DFT results

HSE06 gives rhombohedral Pd2RuSi4 in R-3m a computed bandgap of 0.00 eV.
r2SCAN predicts that SnGe2O4 in Pmc21 has a ρ_calc of 5.649 g cm⁻³, an average distance from each atom to its closest neighbor of 1.941 Å, an a-axis lattice constant of 5.734 Å, a b lattice parameter of 8.457 Å, a lattice constant c of 7.952 Å and an avg. 1NN shell distance (Ge site) of 1.969 Å.
HSE12s gives orthorhombic Cu4ScGd in Pmna a N(E) within ~0.4 eV of EF of 0.550 states/eV per atom, a spin polarization near the Fermi level of 4.03 % and a highest spin moment of any atom of 7.214 Bohr magnetons.
MGGAC predicts that tetragonal GaZn2AuSr in I4mm has a computed bandgap of 0.00 eV.